Calculated properties

[LDA (VWN)] Ca₄BiSeSI (I-4m2) (remark: doubtful: it includes the strain energy of another functional's geometry): enthalpy of mixing ΔH_mix from the I4/mmm end members Ca₄BiSe₂I and Ca₄BiS₂I = -1.504 meV per atom